DFT results

According to r2SCAN+rVV10, 6-layer MoS2 stacked AbA CaC AbA CaC AbA BcB from the bottom up (atomic planes listed from the bottom, A/B/C for anions and a/b/c for cations) (remark: not checked against measurements) has a wavefunction weight on layer 6 from the bottom at the valence band edge Ev of 7 %, a conduction band minimum at K relative to the top vacuum level of -4.499 eV, a CBM weight on layer 1 from the bottom of 0.00 %, a CBM weight on layer 2 from the bottom of 50 %, a CBM weight on layer 3 from the bottom of 0.00 % and a CBM weight on layer 4 from the bottom of 50 %.